At the GFN1-xTB (tight binding) level, GeSi5C2 in P3m1 shows a density of electronic states g(E) within roughly 0.4 eV on either side of the Fermi level of 0.163 states/eV per atom.
According to r²SCAN, Ni_{Cu} in Mg2IrCuO6 in #146 (1 in 4) (remark: doubtful: the cells may be in different spin or electronic states, so their differences needn't come from the stated change) has a density of electronic states g(E) within roughly 0.4 eV on either side of the Fermi level of 0.348 states/eV per atom.
At the r²SCAN level, Sr2Pd4ZnSi3 in #115 shows a density of electronic states g(E) within roughly 0.4 eV on either side of the Fermi level of 0.484 states/eV per atom.
At the r²SCAN level, Sn_{V} (site 2 of 2) in Zr3V3C in #227 (1 in 12) shows a density of electronic states g(E) within roughly 0.4 eV on either side of the Fermi level of 1.158 states/eV per atom.